compound; symmetry; functional; result
Nb2O(PO4)2; Cmce; DFT-r2SCAN; splitting between the top valence band and the next same-spin band 0.00 eV
Co3O3(PO4); R3m; r²SCAN+U; splitting between the top valence band and the next same-spin band 0.07 eV
Ra2NiN2; I4/mmm; DFT-r2SCAN; splitting between the top valence band and the next same-spin band 0.02 eV
Ba5Ru2O9Cl2; P63/mmc; DFT-r2SCAN; splitting between the top valence band and the next same-spin band 0.00 eV
AuTiS2; P63/mmc; DFT-r2SCAN; splitting between the top valence band and the next same-spin band 1.14 eV
KCrP2Se5S2; C2; r²SCAN+rVV10; splitting between the top valence band and the next same-spin band 0.06 eV
manganese thiogallate; I-4; DFT-r2SCAN; splitting between the top valence band and the next same-spin band 0.11 eV
LiEuP3O9; P-1; DFT-r2SCAN; splitting between the top valence band and the next same-spin band 0.00 eV
Cs3RuO3; Cmcm; r²SCAN+rVV10; splitting between the top valence band and the next same-spin band 0.00 eV
Rb2USb2Se6; C2/m; r²SCAN+rVV10; splitting between the top valence band and the next same-spin band 0.00 eV
K3CmSb2O6; P-3m1; DFT-r2SCAN; splitting between the top valence band and the next same-spin band 0.12 eV
Cr3Cl5F; Cmmm; r²SCAN+U+rVV10; splitting between the top valence band and the next same-spin band 0.00 eV
La7RuBr12; R-3; r²SCAN+rVV10; splitting between the top valence band and the next same-spin band 0.14 eV
Ca2CoIrO6; P-1; r²SCAN+U; splitting between the top valence band and the next same-spin band 0.07 eV
C34H32CoN6O6; P-1; r²SCAN+rVV10; "splitting between the top valence band and the next same-spin band 0.03 eV; splitting between the highest spin-up and highest spin-down valence states 0.26 eV"
KGdTe2; R-3m; r²SCAN+rVV10; splitting between the top valence band and the next same-spin band 0.00 eV
V9Se8; P1; DFT-r2SCAN; splitting between the top valence band and the next same-spin band 0.02 eV
Ca2MnNbO6; P21/c; r²SCAN+U; splitting between the top valence band and the next same-spin band 0.00 eV
SrEuCu2S2F2; P4mm; DFT-r2SCAN; "splitting between the top valence band and the next same-spin band 0.00 eV; splitting between the highest spin-up and highest spin-down valence states 1.55 eV"
Rb2AcPuO6; Fm-3m; DFT-r2SCAN; splitting between the top valence band and the next same-spin band 0.00 eV
MnSb4Se7; C2/m; r²SCAN+rVV10; splitting between the top valence band and the next same-spin band 0.10 eV
KReF5; C2/c; DFT-r2SCAN; splitting between the top valence band and the next same-spin band 0.50 eV
SrVO3; P4/mbm; r²SCAN+U; splitting between the top valence band and the next same-spin band 0.00 eV
Ag2CoF4; Pbca; r²SCAN+U; splitting between the top valence band and the next same-spin band 0.00 eV
Na3Sc2MoO6; C2/m; r²SCAN+U; splitting between the top valence band and the next same-spin band 0.02 eV
MnGaAlO4; Cmcm; r²SCAN+U; splitting between the top valence band and the next same-spin band 0.30 eV
BaPdRhO6; P312; DFT-r2SCAN; splitting between the top valence band and the next same-spin band 0.09 eV
Ba2InRuO6; P-3m1; DFT-r2SCAN; splitting between the top valence band and the next same-spin band 0.10 eV
Li5Ni3Co2O10; P-1; r²SCAN+U; splitting between the top valence band and the next same-spin band 0.00 eV
FeAlTiO5; Cmc2_1; r²SCAN+U; splitting between the top valence band and the next same-spin band 0.00 eV
CaCrO3; C2/c; r²SCAN+U; splitting between the top valence band and the next same-spin band 0.00 eV
CrSnF4; C2/c; r²SCAN+U; splitting between the top valence band and the next same-spin band 0.00 eV